Compound & Symmetry & Case & Method & Remark & Result \\
\hline
AuMgSb & P6$_{3}$/mmc, no. 194 & - & DFT (PBEsol) & - & volume 22.5 Å³ per atom \\
C$_{3}$H$_{5}$N$_{9}$ & P-1, no. 2 & under 4.5 GPa & r2SCAN+D3(BJ) & - & mean electron mass 1.69 electron masses \\
NiPtGeSi & P4mm, no. 99 & - & DFT-LDA & - & energy of formation -0.40 eV per atom \\
GaB$_{4}$Sb$_{3}$P$_{2}$ & R3m, no. 160 & - & r2SCAN meta-GGA & doubtful: the result may have an error that comes from the set-up or the analysis & mean distance from the Sb site to its first shell of neighbours 2.356 Å \\
InZn$_{2}$Y & Cmcm, no. 63 & with the lattice vectors of YZn$_{2}$Al & DFT-LDA & - & density of states within about 0.2 eV of the Fermi level 0.319 states/eV per atom \\
Rh$_{2}$TaMg & Fm-3m, no. 225 & - & BLYP & - & energy of formation -0.65 eV per atom \\
Ni$_{4}$InCo & Pm, no. 6 & - & PET-OMat-S (machine-learned potential) & - & shear modulus (Hill average) 55.33 GPa; Young's modulus (Hill average) 148.7 GPa; Poisson's ratio (Hill average) 0.344; longitudinal speed of sound in a polycrystal 5.058 km/s; transverse speed of sound in a polycrystal 2.465 km/s; elastic Debye temperature 356.1 K \\
AlGeP & P3m1, no. 156 & - & r2SCAN meta-GGA & - & onset of strong absorption (10 per μm) 2.544 eV; reflectance at 589 nm 31.99 %; refractive index at 589 nm 3.602; refractive index at 193 nm 1.325; extinction coefficient at 193 nm 2.845 \\
In$_{5}$FeY$_{3}$ & P-62m, no. 189 & - & r2SCAN meta-GGA & not the ground state & density of states within about 0.2 eV of the Fermi level 0.664 states/eV per atom; spin polarisation near the Fermi level -47.83 %; largest spin moment on one atom 2.710 μB; orbital moment of the most magnetic element 0.198 μB \\
Cu$_{3}$Nb & Fm-3m, no. 225 & - & r2SCAN meta-GGA & - & volume 13.1 Å³ per atom \\
Ag$_{2}$BeSiTe$_{4}$ & I-42m, no. 121 & - & MACE-MPA-0 (machine-learned potential) & without LO-TO splitting & top optical phonon 432 cm⁻¹ \\
TaAs2BiO10 & Fmm2 & at 8 GPa & r2SCAN meta-GGA & - & density 7.379 g/cm³; mean distance to the nearest neighbour 1.817 Å; mean distance from the As site to its 6 nearest neighbours 1.817 Å \\
C8H7NO2 & P21 & at 1 GPa & r2SCAN+D3(BJ) & - & lattice constant b 6.989 Å; lattice constant c 12.13 Å; density 1.597 g/cm³; mean distance to the nearest neighbour 1.129 Å; shortest distance from O to its first shell of neighbours 1.226 Å; longest distance from O to its first shell of neighbours 1.227 Å \\
MgHgSeTe & Pmn2$_{1}$, no. 31 & - & DFT (PBEsol) & - & hole mass (harmonic mean over directions) 0.399 m_e; shear modulus (Hill average) 13.85 GPa; Young's modulus (Hill average) 37.50 GPa; Poisson's ratio (Hill average) 0.354; longitudinal speed of sound in a polycrystal 3.222 km/s \\
C$_{5}$H$_{8}$BrIN$_{2}$OSe & P-1, no. 2 & - & HSE06+D3(BJ) & without LO-TO splitting & top optical phonon 3452 cm⁻¹ \\
IrN$_{2}$ & P2$_{1}$/c, no. 14 & -2.25% (100) biaxial strain, out-of-plane dimension fixed & HSEsol & - & calculated band gap 1.13 eV \\